Simulation summary

We ran GGA-PBE on ordered Ga₀.₇₅Al₀.₂₅N (space group P3m1, trigonal) and found that its electron effective mass m* is 0.18 m_e.